First-principles data

When the (110) surface plane of tetragonal WMn₂Ga [P4/mmm] (6.3 Å thick film) is calculated with GGA-PBEsol, the theoretical bandgap energy is 0.0 eV. We ran SG4 on monoclinic LiH₃SO [C2/m] (remark: doubtful) and found that its orientationally averaged effective hole mass (harmonic average) is 1.698 m_e. We ran HSE06 hybrid DFT on a neutral indium self-interstitial in monoclinic InGa₂B₂As₅ [Cm] (30-site supercell, all Δμ = 0 relative to the elemental phases) (remark: doubtful: it includes the strain energy of another functional's geometry) and found that its ΔEf is 2.0 eV. When monoclinic Sn₂S₂SeTe [Pm] is calculated with rev-vdW-DF2, the DOS within ~0.4 eV of EF is 0.237 states/eV per atom. We ran GGA-PBEsol on the (010) surface plane of orthorhombic MnCr₂TaO₈ [Cmmm] (9.6 Å thick film) (remark: not the ground state) and found that its work function Φ is 6.0 eV. We ran DFT-LDA on neutral argon at an interstitial site in triclinic H₆CdI₂C₂N₂O₂ [P1̄] (30-site supercell, all Δμ = 0 relative to the elemental phases) (remark: doubtful: it includes the strain energy of another functional's geometry) and found that its ΔEf is 0.5 eV. We ran GGA-PBEsol on substitutional silver on the platinum site (next to 12 Pt) in tetragonal MoPt₄ [I4/mmm] (2.78% Ag doping) and found that its DOS within ~0.4 eV of EF is 0.967 states/eV per atom. We ran optB86b-vdW on trigonal Hf₂ZrS₃Se₃ [P31m] and found that its electron effective mass is 0.55 m_e. We ran r²SCAN+rVV10 on the (101̄1) surface plane of hexagonal YNi₆Ge₆ [P6/mmm] (7.7 Å thick film) and found that its work function Φ is 4.7 eV. We ran MACE-MPA-0 (machine-learned potential) on orthorhombic TiVNi₂Si₂Ge₂ [Fmmm] (remark: doubtful: it relaxed to a cell whose proportions differ from the given one's by over 8%) and found that its Voigt–Reuss–Hill shear modulus is 47.58 GPa, its Young's modulus E in the Hill approximation is 129.8 GPa, its highest phonon frequency at q = 0 for the cell used in the calculation is 349.6 cm^-1, its energy relative to the composition-weighted average of TiVNi₂Si₄ and TiVNi₂Ge₄ in their I4/mmm forms is 27.05 meV/atom, its ν (Hill average) is 0.364 and its isotropic aggregate VP is 5.788 km/s. We ran PBEsol+DMFT on P substituting for Se in MnAgIn2Se4 [I-42m] (1 in 16) and found that its largest paramagnetic-state d-shell local moment at long times is 4.399 μ_B and its maximum equal-time d-shell moment is 4.448 μ_B. We ran GAM on monoclinic CuZnP₂O₇ [C2] and found that its largest local spin magnetic moment μ_spin is 0.605 μ_B. When substitutional sulfur on the carbon site in tetragonal Zr₄CN₃ [P4/mmm] (1 out of 4) is calculated with r²SCAN+D3(BJ), the DOS within ~0.4 eV of EF is 0.295 states/eV per atom. We ran HSE06 hybrid DFT on substitutional indium on the nickel site (site 2 of 2) in trilayer nickelate La₄Ni₃O₈ (1 out of 6) (remark: doubtful: it includes the strain energy of another functional's geometry) and found that its substitutional energy is -1.9 eV. When the (110) surface of NiCuZnAl [F-43m] (8.2 Å film) is calculated with r2SCAN meta-GGA, the surface energy is 1.5 J/m2. We ran r2SCAN meta-GGA on substitutional silicon on the copper site in monoclinic Cu₂SnTe₃ [Cm] (1 out of 10) and found that its lattice constant a is 7.671 Å, its b is 13.14 Å, its c-axis lattice parameter is 4.324 Å, its mean dopant–neighbour distance over the 4 closest atoms is 2.573 Å and its atomic volume change ΔΩ/Ω0 is 1.868 %.